Calculated properties

YbCd3O4 in Cmmm by HSE06 hybrid DFT → highest Yb on-site moment magnitude within atom-centered spheres 0.42 μ_B
C12H4CoS12 in P-1, no. 2 by r²SCAN+rVV10 → occupied S 3p band centre relative to EF -4.99 eV